Computed values

Formula & Space group & System & Theory & Remark & Result \\
\hline
MgHg2Se3 & Imm2 & (100) surface, 4.3 Å film & DFT-r2SCAN & - & surface energy σ 0.25 J/m² \\
tetragonal CdZn$_2$Se$_3$ & I-4m2 & neutral selenium vacancy (V$_{\mathrm{Se}}$) (next to 2 Cd and 2 Zn), pure-element reservoirs, 30-atom supercell & PET-MAD-S 1.6 (machine-learned potential) & - & formation enthalpy 2.97 eV \\
cubic Ca$_6$Mg$_2$N(111) surface & Fm-3m & thickness t = 11.8 Å & WC & - & density of electronic states g(E) within roughly 0.2 eV on either side of the Fermi level 0.929 states/eV per atom \\
orthorhombic Tl$_3$Cd$_2$I$_7$(010) surface & Pbam & thickness t = 14.7 Å & DFT-r2SCAN & - & E$_{vac}$ − E$_{CBM}$ 3.51 eV \\
orthorhombic CaMg$_2$Cu$_2$(010) surface & Cmc2$_1$ & thickness t = 9.0 Å & DFT-r2SCAN & - & avg. NN distance r$_{NN}$ 2.654 angstrom; slab thickness d between the centres of the outermost atoms 6.596 angstrom; shortest interatomic contact 2.570 angstrom \\
Hf2WIrO8 & Cmmm & neutral O interstitial, 24-atom cell & DFT-r2SCAN & - & max. displacement of host atoms 1.214 angstrom \\
monoclinic TaSn$_3$S$_8$ & P2/m & - & AM05 & - & density of electronic states g(E) within roughly 0.4 eV on either side of the Fermi level 0.175 states/eV per atom \\
orthorhombic InGa$_2$N$_2$As & Imm2 & neutral gallium vacancy (V$_{\mathrm{Ga}}$) (next to 4 N), 30 atoms per supercell & DFT-PBEsol & - & density of electronic states g(E) within roughly 0.4 eV on either side of the Fermi level 0.168 states/eV per atom \\
Mg2SeTe & I-42d & (110) surface, 17.5 Å film & optB86b-vdW & doubtful: it includes the strain energy of another functional's geometry & surface energy σ 0.53 J/m² \\
IrRh6Co7 & P3m1 & - & DFT-r2SCAN & - & density of electronic states g(E) within roughly 0.4 eV on either side of the Fermi level 1.014 states/eV per atom; spin polarisation near the Fermi level -20.98 %; largest atomic spin magnetic moment 2.167 μ_B \\
tetragonal TbNiSb$_2$(100) surface & P4/nmm & thickness t = 8.6 Å & DFT-HSE06 & - & net magnetization 1.64 Bohr magnetons per atom \\
rhombohedral LiDySe$_2$(11-20) surface & R-3m & thickness t = 4.0 Å & EV93 & - & E$_{vac}$ − E$_{CBM}$ 4.58 eV \\